{"formula": "La-Ta-Al compound LaTa2Al4", "sg": "I4/mmm, No. 139", "xc": "r²SCAN", "resistivity times mean free path along worst axis [×10⁻¹⁶ Ω m²]": 20.5}
{"formula": "zinc manganese tin oxide ZnMnSnO4", "sg": "P4122, No. 91", "xc": "r2SCAN+U", "sizes of spin moments (with spin-orbit coupling, Mn) [μB]": 4.18}
{"formula": "Zr-Fe compound Zr5Fe3", "sg": "P4/mmm, No. 123", "xc": "r²SCAN", "electrons outside the atoms per formula unit": 0.02}
{"formula": "C2H8INS", "sg": "P21/c", "xc": "r2SCAN+rVV10", "distance to the next valence band [eV]": 0.00}
{"formula": "Li2Ag2Al", "sg": "C2/m", "xc": "r²SCAN", "unscreened plasma energy of free electrons [eV]": 7.68, "least unscreened plasma energy over polarisations [eV]": 6.38, "lowest plasmon [eV]": 9.04, "plasmonic quality −ε1/ε2 at 633 nm": 2.1, "sunlight absorbed by an opaque piece [%]": 18, "daylight through a 10 nm film [%]": 48}
{"formula": "ordered Mg0.5Zn0.5Ag", "sg": "P4/mmm, No. 123", "xc": "r²SCAN", "field gradient Vzz (Zn) [×10²¹ V/m²]": 1.22, "field gradient's asymmetry (Zn)": 0.00, "quadrupole coupling size (Zn) [MHz]": 3.61, "highest NQR line (Zn) [MHz]": 1.08}
{"formula": "Hf-Zr-Rh compound HfZr2Rh", "sg": "Cmcm, No. 63", "xc": "r²SCAN", "theoretical band gap with spin-orbit coupling [eV]": 0.00}
{"formula": "potassium titanium tin oxide K2Ti2Sn2O7", "sg": "P-3m1, No. 164", "xc": "r²SCAN", "hole mass (in the ab plane) [m_e]": 0.72, "hole mass (along c) [m_e]": 1.0}